First-principles data

formula & system & method & remark & reaction energy to the adsorbed products, relative to the separated reactants [eV] & reaction energy from the separated reactants to the separated products [eV] & byproduct desorption energy, E$_{des}$ [eV] \\
\hline
amorphous Si$_2$N$_2$O with surface coverages of 1.7 nm⁻² for NH$_2$, 3.4 nm⁻² for OH and 3.4 nm⁻² for NH & reaction N-H* + AsH3 → N-AsH2* + H2, supercell area of 1.18 nm² & rev-vdW-DF2//r2SCAN+rVV10 & not checked against measurements; its edge-sharing tetrahedra may be unusually reactive; one patch of a glass that a learned potential made; the slab has a lower form & 0.39 & 0.39 & 0.00 \\